{"formula": "wurtzite aluminium nitride", "case": "(Be_Al–Vac_Al) defect complex, charge -1, spin 3/2, about Cs symmetry, nucleus: Al with 4 N at 1.85 to 1.90 Å, 3.79 Å from the atom with the most spin, mean of 2 alike", "xc": "PBEsol on HSE06 geometries", "remark": "a state with opposed spins is lower; the ground state is unsure; the isotropic part lacks core polarization", "a_iso(²⁷Al) [MHz]": -6.27, "²⁷Al anisotropic hyperfine constant b (A∥ = a + 2b) [MHz]": 0.42}
{"formula": "alpha-Al2O3", "sg": "R-3c", "case": "Mg on Al's site next to Mg on Al's site, charge -1, spin 1/2, about C1 symmetry, nucleus: Al with 6 O at 1.83 to 2.01 Å, 1.83 Å from the atom with the most spin", "xc": "r²SCAN on HSE06 geometries", "remark": "the isotropic part lacks core polarization", "a_iso(²⁷Al) [MHz]": -22.3, "²⁷Al anisotropic hyperfine constant b (A∥ = a + 2b) [MHz]": 0.77}